[PW91] silicon carbide [P3m1] (remark: doubtful: it includes the strain energy of another functional's geometry): energy relative to the P63mc phase = 0.97 meV atom⁻¹